DFT results

Within PBEsol, a Cl6CsPbTl(11-20) slab (P312, trigonal) (3.6 Å thin film) is found to have an electron affinity of 4.35 eV.